First-principles data

V on Si's site in 4H-SiC (P63mc) (4H polytype, quasi-cubic (k) Si site, charge +1, no free-carrier scattering, 1e20 defects/cm³) was studied in HSE06 (partly with r²SCAN force constants) + T-matrix and Boltzmann transport (remark: the same calculation in r2SCAN missed its lab check on dopants that give free carriers; the defect's scattering is probably a little low; from a small supercell, whose images affect the defect strongly), where its in-plane (⊥ c) lattice thermal conductivity at 300 K equals 281 W/(m·K) and its lattice thermal conductivity along the c axis at 300 K equals 239 W/(m·K).